DFT results

CdMgSe$_4$Zn$_2$ (Cm, #8), (010) surface plane, 10.3-Å-thick slab | DFT-PBEsol | VBM depth below vacuum: 5.8 eV
GaMnNiPd (I$\bar{4}$m2, #119), (100) surface plane, 3.8-Å-thick slab | MGGAC | WF: 4.3 eV
AgBiSTe (P4/nmm, #129) | r2SCAN+SOC | calculated electronic band gap: 0.0 eV
Ti3Pd5 (P4/mmm), Hf substituting for Ti (next to 9 Pd and 5 Ti), 1 in 12 | DFT-PBEsol | electronic density of states near the Fermi level (within about 0.4 eV): 0.736 states/eV per atom
Ti4Si3Ge (P2/m), neutral Si vacancy (site 3 of 3), 32-atom cell | r2SCAN+D3(BJ)-ATM | electronic density of states near the Fermi level (within about 0.4 eV): 0.601 states/eV per atom
IrLaNi$_2$ (R3m, #160), (11$\bar{2}$0) surface plane, 6.3-Å-thick slab | DFT-HSE06 | calculated electronic band gap: 0.0 eV
Co$_3$Fe$_4$Ni$_9$ (R$\bar{3}$m, #166) | DFT-PBEsol | enthalpy of formation: -0.1 eV/atom
As$_2$Ga$_5$N$_2$P (Cm, #8), neutral missing arsenic atom (site 2 of 2), periodic cell with 30 atoms | DFT-PBEsol (remark: doubtful: the moment doesn't fit the electron count, so bands are partly filled on this k-mesh) | cell spin magnetic moment: 0.756 μB | largest local magnetic moment (spin contribution): 0.116 μB
Cu2HoSi2 (I4/mmm, tetragonal) | HISS | magnetic moment: 0.8 μB/atom
CrSe$_8$V$_3$ (R$\bar{3}$m, #166), 2D form, 2L | rVV10 | electronic density of states near the Fermi level (within about 0.2 eV): 0.671 states/eV per atom | spin polarisation of the electronic states near the Fermi level: -36.96 % | largest local magnetic moment (spin contribution): 2.289 μB
AlGaO$_5$Ti (Cmc2$_1$, #36) | DFT-PBEsol (remark: doubtful) | electron effective mass m*: 2.20 m_0
AuCs$_5$O$_2$Se (P4/mmm, #123), gold-site lead, 1 out of 4 | DFT-r2SCAN | calculated largest energy gap near the Fermi level: 0.790 eV | calculated electronic gap between occupied and empty levels: 0.790 eV